Task: estimate the PBEsol on r²SCAN geometries result for Ru migration by the vacancy mechanism in IrAl in Pm-3m (starting from Ru on Al's site and a vacancy of Al, whose lowest pair has Ru moved to Ir's site) (remark: not checked against measurements; an upper bound; activation energies built on it missed their lab check).
Answer: migration barrier (in all three dimensions) 2.11 eV and top of the highest hop in which the guest moves (above the lowest guest-vacancy pair) 1.73 eV

Task: estimate the GGA-PBEsol result for vacancy-mediated Nb diffusion on the Ge sublattice in rutile germanium(IV) oxide (path: the lowest for long-range travel along one line, charge -3) (remark: not checked against measurements).
Answer: migration barrier 3.91 eV

Q: What does optB86b-vdW on r²SCAN geometries give for vacancy-assisted Ga migration in dititanium nitride in P4_2/mnm (on Ti's site, paired with a vacancy of Ti) (remark: not checked against measurements; activation energies built on it missed their lab check)?
A: The migration barrier (along [001]) is 2.27 eV, the upper bound on the migration barrier (in all three dimensions) is 2.38 eV and the top of the highest hop in which the guest moves (above the lowest guest-vacancy pair) is 2.27 eV.

Task: estimate the r²SCAN result for vacancy-assisted Ca migration in rhenium in P6_3/mmc (on Re's site, paired with a vacancy of Re) (remark: not checked against measurements).
Answer: migration barrier (in all three dimensions) 1.88 eV and top of the highest hop in which the guest moves (above the lowest guest-vacancy pair) 0.04 eV

Q: What does optB86b-vdW on r²SCAN geometries give for interstitial Be (Be(i)) diffusion in Ta2AlC (tantalum aluminum carbide) in P6_3/mmc (remark: not checked against measurements)?
A: The migration barrier (within the (001) plane) is 1.08 eV, the upper bound on the migration barrier (in all three dimensions) is 4.85 eV and the solution energy at the highest saddle (against bulk Be) is 1.91 eV.

Q: What does RPBE give for diffusion of the pair of substitutional Zr and a vacancy on Al sites in bulk L12 Al3Sc (remark: not checked against measurements)?
A: The migration barrier is 1.02 eV.

Task: estimate the optB86b-vdW on r²SCAN geometries result for interstitial Ga (Ga(i)) diffusion in dinickel silicide in Pnma (axes b < a < c) (remark: not checked against measurements; a lower path may be missing).
Answer: migration barrier (along [010]) 1.12 eV, migration barrier (in all three dimensions) 1.28 eV, solution energy at the highest saddle (against bulk Ga) 4.63 eV and migration barrier as a true interstitial, never resting on a host atom's site 0.54 eV

Q: What does RPBE give for diffusion of the interstitial B along the Σ11 (113)[1-10] symmetric tilt grain boundary in fluorite NiSi2 (remark: not checked against measurements; some host atoms leave their sites in the lowest form)?
A: The migration barrier (along [33-2]) is 1.91 eV.

Task: estimate the optB86b-vdW on r²SCAN geometries result for interstitial Zn (Zn(i)) diffusion in iridium monosilicide in Pnma (axes b < a < c) (remark: not checked against measurements).
Answer: migration barrier (along [010]) 0.37 eV, migration barrier (within the (100) plane) 0.85 eV, migration barrier (in all three dimensions) 1.20 eV and solution energy at the highest saddle (against bulk Zn) 2.42 eV

Task: estimate the optB86b-vdW on r²SCAN geometries result for vacancy-assisted Co migration in aluminium in Fm-3m (on Al's site, paired with a vacancy of Al) (remark: not checked against measurements).
Answer: migration barrier (in all three dimensions) 1.33 eV, top of the highest hop in which the guest moves (above the lowest guest-vacancy pair) 1.33 eV and solute-vacancy binding energy (positive if they attract) -0.01 eV

Task: estimate the r²SCAN result for vacancy-assisted Re migration in vanadium(III) nitride in P-6m2 (on V's site, paired with a vacancy of V) (remark: not checked against measurements; activation energies built on it missed their lab check).
Answer: migration barrier (along [001]) 3.25 eV, upper bound on the migration barrier (in all three dimensions) 4.41 eV and top of the highest hop in which the guest moves (above the lowest guest-vacancy pair) 3.25 eV

Q: What does RPBE on r²SCAN geometries give for vacancy-assisted Na migration in rhodium monosilicide in Pnma (on Si's site, paired with a vacancy of Si, axes b < a < c) (remark: not checked against measurements; activation energies built on it missed their lab check)?
A: The migration barrier (along [010]) is 1.17 eV, the upper bound on the migration barrier (in all three dimensions) is 1.96 eV and the top of the highest hop in which the guest moves (above the lowest guest-vacancy pair) is 0.36 eV.

Task: estimate the RPBE on r²SCAN geometries result for vacancy-assisted Ru migration in nickel monoaluminide in Pm-3m (starting from Ru on Al's site and a vacancy of Al, whose lowest pair has Ru moved to Ni's site) (remark: not checked against measurements; a lower, disordered structure isn't counted; an upper bound; activation energies built on it missed their lab check).
Answer: migration barrier (in all three dimensions) 2.06 eV and top of the highest hop in which the guest moves (above the lowest guest-vacancy pair) 1.14 eV

Q: What does r²SCAN give for vacancy-assisted Au migration in ruthenium monosilicide in Pm-3m (on Si's site, paired with a vacancy of Si) (remark: not checked against measurements; activation energies built on it missed their lab check)?
A: The migration barrier (in all three dimensions) is 2.23 eV and the top of the highest hop in which the guest moves (above the lowest guest-vacancy pair) is 2.23 eV.

Q: What does optB86b-vdW on r²SCAN geometries give for vacancy-assisted Hf migration in elemental tantalum in Im-3m (on Ta's site, paired with a vacancy of Ta) (remark: not checked against measurements)?
A: The migration barrier (in all three dimensions) is 0.81 eV, the top of the highest hop in which the guest moves (above the lowest guest-vacancy pair) is 0.51 eV and the solute-vacancy binding energy (positive if they attract) is 0.40 eV.

Q: What does r²SCAN give for Ni migration by the interstitial mechanism in Ti2AlC in P63/mmc (remark: not checked against measurements)?
A: The migration barrier (within the (001) plane) is 0.69 eV, the upper bound on the migration barrier (in all three dimensions) is 5.90 eV and the solution energy at the highest saddle (against bulk Ni) is 0.65 eV.

Task: estimate the RPBE on r²SCAN geometries result for vacancy-assisted Pd migration in divanadium nitride in P-31m (on V's site, paired with a vacancy of V) (remark: not checked against measurements; activation energies built on it missed their lab check).
Answer: migration barrier (in all three dimensions) 2.62 eV and top of the highest hop in which the guest moves (above the lowest guest-vacancy pair) 0.83 eV

Task: estimate the RPBE on r²SCAN geometries result for interstitial Si (Si(i)) diffusion in niobium diboride in P6/mmm (remark: not checked against measurements).
Answer: migration barrier (within the (001) plane) 3.36 eV, upper bound on the migration barrier (in all three dimensions) 3.37 eV, solution energy at the highest saddle (against bulk Si) 10.80 eV, energy of the true interstitial above the lowest form, where it takes a host atom's site 2.88 eV and migration barrier as a true interstitial, never resting on a host atom's site 0.48 eV

Task: estimate the optB86b-vdW on r²SCAN geometries result for Na migration by the vacancy mechanism in Mo2C in Pbcn (on Mo's site, paired with a vacancy of Mo, axes a < c < b) (remark: not checked against measurements; activation energies built on it missed their lab check).
Answer: migration barrier (along [20-1]) 3.46 eV, upper bound on the migration barrier (in all three dimensions) 3.47 eV and top of the highest hop in which the guest moves (above the lowest guest-vacancy pair) 3.35 eV